First-principles data

| Crystal | System | Method | Remark | tr(ε_∞)/3 |
|---|---|---|---|---|
| P21/c HfO2 with 12.5% of the cations replaced by Ti | cell and ions relaxed to zero stress, single Hf28Ti4O64 SQS cell | DFT (r2SCAN) | not checked against measurements | 4.80 |
| polar orthorhombic (Pca21) ZrO2 with Sc on 6.25% of the cation sites and Nb on 6.25% of the cation sites | stress-free, one quasi-random Zr28Sc2Nb2O64 cell | DFT (PBEsol) | not checked against measurements | 5.61 |
| Al,Ga-codoped m-ZrO2 (P21/c), 3.12% Al and 3.12% Ga per cation site, compensating V_O on 1.56% of O sites | cell and ions relaxed to zero stress, single Zr30AlGaO63 SQS cell | DFT (LDA) | not checked against measurements | 5.19 |
| tetragonal (P42/nmc) ZrO2 with Gd on 12.5% of the cation sites and compensating vacancies on 3.12% of the O sites | stress-free, one quasi-random Zr28Gd4O62 cell | DFT (LDA) | not checked against measurements; the cell is held, and may deform if free | 5.43 |
| O-deficient t-Hf0.5Zr0.5O2 (P42/nmc) with 3.12% of O sites vacant and uncompensated | on a (111) polar-phase template at 0% epitaxial strain, in its own energetically favored orientation, one Hf16Zr16O62 quasirandom configuration | DFT (r2SCAN) | not checked against measurements | 5.32 |
| tetragonal (P42/nmc) Hf0.5Zr0.5O2 with Al on 12.5% of the cation sites and compensating vacancies on 3.12% of the O sites | stress-free, one quasi-random Hf14Zr14Al4O62 cell | DFT (r2SCAN) | not checked against measurements; the tetragonal cell is distorted, and is tetragonal only on average | 4.67 |
| La,Al-codoped m-HfO2 (P21/c), 3.12% La and 3.12% Al per cation site, compensating V_O on 1.56% of O sites | cell and ions relaxed to zero stress, single Hf30LaAlO63 SQS cell | DFT (r2SCAN) | not checked against measurements | 4.50 |
| tetragonal (P42/nmc) Hf0.5Zr0.5O2 with Sc on 6.25% of the cation sites and compensating vacancies on 1.56% of the O sites | clamped to the polar phase's (111) plane at +3% biaxial strain, in its own lowest orientation, one quasi-random Hf15Zr15Sc2O63 cell | DFT (LDA) | not checked against measurements; the tetragonal cell is distorted, and is tetragonal only on average | 5.26 |
| polar Pca2₁ phase of Hf0.5Zr0.5O2 with 18.8 cat.% Er and compensating vacancies on 4.69% of O sites | cell and ions relaxed to zero stress, single Hf13Zr13Er6O61 SQS cell | DFT (r2SCAN) | not checked against measurements; the polar phase is strongly distorted; a more distorted form of the stress-free polar phase is lower | 4.66 |
| scandium-doped tetragonal ZrO2 (space group P42/nmc) with Sc on 6.25% of its cation sites and compensating vacancies on 1.56% of its O sites | cell and ions relaxed to zero stress, single Zr30Sc2O63 SQS cell | DFT (r2SCAN) | not checked against measurements | 5.04 |
| polar Pca2₁ phase of Hf0.5Zr0.5O2 with 6.25 cat.% Al and compensating vacancies on 1.56% of O sites | cell and ions relaxed to zero stress, single Hf15Zr15Al2O63 SQS cell | hybrid DFT (HSE06) | not checked against measurements | 4.46 |
| P21/c HfO2 with 6.25% of the cations replaced by Ce | cell and ions relaxed to zero stress, single Hf30Ce2O64 SQS cell | r²SCAN+rVV10 | not checked against measurements | 4.71 |